Compound	Space group	Case	Theory	Remark	ΔE_sub [eV]
NbW3Se8	Pmm2	Cl substituting for Se (site 2 of 4), 1 in 16	r2SCAN+D3(BJ)	-	0.49
TiW₂	Fd3̄m	Ti-site vanadium, 1/8 substitution	r2SCAN	-	1.08
CdHg₃ZnSe₅	Imm2	point defect Bi_{Se} (site 4 of 5), 1/15 substitution	WC	doubtful: it includes the strain energy of another functional's geometry	2.20
PtAu₂Sn₃	R3̄c	point defect Ge_{Sn}, 1/12 substitution	r2SCAN	-	0.56
Mg₂RuIn	P6₃/mmc	point defect Cd_{In}, 1/8 substitution	r2SCAN+rVV10	-	0.70
Ca₂MgSe₃	Immm	point defect S_{Se} (site 2 of 2), 1/15 substitution	PBEsol	-	-0.31
Ba₂MgZn₃Si₄	P4̄m2	point defect Sr_{Ba}, 1/8 substitution	SevenNet-0 (machine-learned potential)	-	0.03
InAl₄P₂As₃	Imm2	point defect Mg_{Al} (site 1 of 4), 1/12 substitution	MACE-MPA-0 (machine-learned potential)	-	0.36
SrAl	Cmcm	point defect Cd_{Al} (4-fold site), 1/16 substitution	MACE-MPA-0 (machine-learned potential)	-	-0.14
ScCu₉Ga₂	C2/m	point defect Zn_{Ga}, 1/6 substitution	PBEsol	-	0.18
Hf₂Ta₃Nb₃C₈	C2/m	point defect Zr_{Hf}, 1/4 substitution	SevenNet-l3i5 (machine-learned potential)	-	0.32
CeNiAs	P-6m2	Sb substituting for As, 1 in 8	TM	doubtful: it includes the strain energy of another functional's geometry	0.96